According to r2SCAN+rVV10, a neutral copper interstitial in SnCd3K2P4 (P1, triclinic) (vs. pure elements, 30 atoms/cell) has a formation enthalpy of 1.03 eV.
At the r²SCAN level, a neutral vacant hydrogen site in AlSr2O3H (I4mm, tetragonal) (35 atoms per supercell) shows an average nearest-neighbor outward relaxation at the defect site of 0.004 Å and a maximum host-atom displacement of 0.017 Å.
At the SevenNet-0 (machine-learned potential) level, CuCaAs (P-6m2, hexagonal) (remark: without LO-TO splitting) shows an ω_max(Γ) of 196 cm-1.
According to DD-r2SCANH, Ge2SiN4 (I-42d, tetragonal) has a calculated largest spacing between adjacent energy levels near the Fermi level of 4.697 eV and a calculated HOMO-LUMO energy gap ΔEHL of 4.697 eV.
At the r²SCAN level, iron replacing manganese in Ag3MnSe4 (I-42m, tetragonal) (1/4 substitution) shows an average DOS within approximately ±0.4 eV of the Fermi level of 0.577 states/eV per atom, a DOS spin polarization near EF of 41.62 %, a net spin magnetic moment per cell of 9.478 μB and a largest single-site spin moment (m_max) of 3.492 μB.
At the LDA level, Ag substituting for Si in chalcopyrite MgSiAs2 (I-42d) (1 in 16) (remark: doubtful: it includes the strain energy of another functional's geometry) shows a substitution energy E_sub of 2.86 eV.
According to DD-PBE0, a neutral vacant cesium site in Na2KCsTe2 (P4mm, tetragonal) (24 atoms per supercell) has a calculated HOMO-LUMO energy gap ΔEHL of 0.000 eV.
According to HSE, Se substituting for Be in orthorhombic BeSiN2 (Pna21) (12.5% Se) has a calculated largest spacing between adjacent energy levels near the Fermi level of 2.811 eV and a calculated HOMO-LUMO energy gap ΔEHL of 2.811 eV.